Formula  Space group  Functional  Calculated band gap [eV]
ZnReO3  R-3  DSH  1.12